DFT (PBEsol) run on Ti4NiP [No. 124], (100) biaxial strain, ε = -1.5% finished: density of electronic states g(E) within roughly 0.4 eV on either side of the Fermi level = 1.007 states/eV per atom, strain energy = 4.507 meV atom⁻¹
DFT (r2SCAN) run on VNbMo2O10 [No. 99], strained +2.4% in shear between [001] and [100] finished: density of electronic states g(E) within roughly 0.4 eV on either side of the Fermi level = 0.202 states/eV per atom, spin polarisation of the electronic states near the Fermi level = -27.71 %, largest single-site spin moment (m_max) = 0.800 μ_B
optB88-vdW run on Pd3As2Se2 [No. 12], strained +3.6% in shear between [010] and [001] finished: density of electronic states g(E) within roughly 0.4 eV on either side of the Fermi level = 0.380 states/eV per atom
DFT (r2SCAN) run on Ti3Mo3Al2C4 [No. 164] (remark: doubtful: the average over energy may be far from the value at the Fermi level itself, and can even change the other way) finished: density of electronic states g(E) within roughly 0.4 eV on either side of the Fermi level = 0.427 states/eV per atom
DFT (r2SCAN) run on ordered W0.375Mo0.625N [No. 8], (001) biaxial strain, ε = +3% finished: density of electronic states g(E) within roughly 0.4 eV on either side of the Fermi level = 0.336 states/eV per atom
WC run on Hf2ZrNb3N6 [No. 156], (0001) biaxial strain, ε = +2% finished: density of electronic states g(E) within roughly 0.4 eV on either side of the Fermi level = 0.389 states/eV per atom
DFT (PBEsol) run on TiTaW2 [P-3m1], +2% uniaxial strain along [11-20], other dimensions held finished: density of electronic states g(E) within roughly 0.4 eV on either side of the Fermi level = 1.019 states/eV per atom, strain energy = 6.114 meV atom⁻¹, axial stress under uniaxial loading (tensile positive) = 6.101 GPa
rev-vdW-DF2 run on Mo3ReS8 [Pmm2], -2% biaxial strain in the (010) plane finished: density of electronic states g(E) within roughly 0.4 eV on either side of the Fermi level = 0.232 states/eV per atom, strain energy = 10.73 meV atom⁻¹, avg. in-plane stress (+ = tension) = -4.885 GPa
DFT (PBEsol) run on klockmannite CuSe [P63/mmc], +0.75% biaxial strain in the (0001) plane finished: density of electronic states g(E) within roughly 0.4 eV on either side of the Fermi level = 0.352 states/eV per atom
DFT (PBE) run on WPtSi [No. 38], in the unit cell of WNiSi finished: density of electronic states g(E) within roughly 0.4 eV on either side of the Fermi level = 0.473 states/eV per atom
DFT (PBE) run on Si8Ge3C3Sn2 [No. 156], +2% [0001] uniaxial strain, lateral dimensions fixed finished: density of electronic states g(E) within roughly 0.4 eV on either side of the Fermi level = 0.228 states/eV per atom, strain energy = 4.551 meV atom⁻¹, axial stress under uniaxial loading (tensile positive) = 3.627 GPa
DFT (PBE) run on Ti2CoPtSi2 [No. 11], +3.6% [100] uniaxial strain, lateral dimensions fixed finished: density of electronic states g(E) within roughly 0.4 eV on either side of the Fermi level = 0.663 states/eV per atom
DFT (PBEsol) run on MoFeP [Pnma], +1% uniaxial strain along [001] finished: density of electronic states g(E) within roughly 0.4 eV on either side of the Fermi level = 0.816 states/eV per atom, strain energy = 1.437 meV atom⁻¹, axial stress under uniaxial loading (tensile positive) = 4.034 GPa
DFT (PBEsol) run on Hf2Zr3Ti3Si8 [Pmm2], at 6 GPa finished: density of electronic states g(E) within roughly 0.4 eV on either side of the Fermi level = 0.513 states/eV per atom
vdW-DF-cx run on Sn4S5Se3 [Pm], on the lattice of Mo4S5Se3 finished: density of electronic states g(E) within roughly 0.4 eV on either side of the Fermi level = 0.361 states/eV per atom
DFT (PBEsol) run on Sr3TiRuO7 [No. 107] finished: density of electronic states g(E) within roughly 0.4 eV on either side of the Fermi level = 0.276 states/eV per atom, spin polarisation of the electronic states near the Fermi level = 4.10 %